{"formula": "ZrTiSe2Te2", "case": "selenium-site iodine (next to 2 Ti and 1 Zr) in a sheet, 25% I doping", "xc": "DFT-PBE", "thickness between the outermost atoms [Å]": 3.682, "mean distance between the dopant and its 3 nearest neighbours [Å]": 2.943, "relative change in area per atom [%]": 1.646}